Crystal, Symmetry, Case, Method, Remark, Result, expt.
trigonal Al3N2P, "P3m1, trigonal", "neutral v_{N} (site 1 of 4), 36-atom cell, chemical potentials of the pure elements", DFT-r2SCAN, -, formation energy E_f 6.11 eV, -
hexagonal PtMoTe4, "P-6m2, hexagonal", -, r²SCAN+rVV10, -, "near-Fermi-level density of states (DOS, window half-width ≈ 0.4 eV) 0.448 states/eV per atom", -
tetragonal ZrSiS, "P4/nmm, tetragonal", "Ti_{Zr}, (001)-oriented, in-plane biaxial strain of -2.4%, 1 of 8 sites doped", revTPSS, doubtful: it includes the strain energy of another functional's geometry, ΔE_sub 0.74 eV, -
monoclinic Ge2SiC3 (0 1 0) surface, "Cm, monoclinic", d_slab = 8.0 Å, DFT-PBE, -, work function φ 4.58 eV, -
trigonal Al2AsBi (11-20) surface, "P3m1, trigonal", d_slab = 12.8 Å, DFT-PBE, -, CBM depth below vacuum 3.76 eV, -
trigonal ZnSiN2 (11-20) surface, "P3m1, trigonal", d_slab = 9.1 Å, DFT-PBE, -, calculated minimum direct energy gap 1.092 eV, -
zinc blende ZnSe, "F-43m, cubic", -, DFT-PBE, -, calculated minimum direct energy gap 1.152 eV, band gap = 2.71 eV (direct)
rhombohedral AlInS3, "R32, rhombohedral", "Ge_{Al}, site fraction 1/6", HSEsol, -, calculated largest spacing between adjacent energy levels near the Fermi level 0.973 eV; calculated occupied-unoccupied gap 0.000 eV, -
orthorhombic ordered In0.8Ga0.2As (1 0 0) surface, "Imm2, orthorhombic", d_slab = 8.6 Å, RPBE, doubtful: it includes the strain energy of another functional's geometry, γ_surf 0.35 J/m^2, -
trigonal SiC2 (10-11) surface, "P-3m1, trigonal", d_slab = 11.9 Å, DFT-r2SCAN, -, work function φ 4.53 eV, -
orthorhombic ordered W0.5Mo0.5Si2, "Cmmm, orthorhombic", -, DFT-PBEsol, -, lattice parameter along the a axis 4.522 Å; unit-cell edge length b 7.816 Å; c-axis lattice parameter 4.521 Å; ρ 8.149 g/cm3; mean NN distance 2.587 Å; avg. distance from W to its 10 NNs 2.606 Å, -
InAlNSb, P3m1, "(11-20) surface, 5.8 Å film", DFT-r2SCAN, -, γ_surf 0.40 J/m^2, -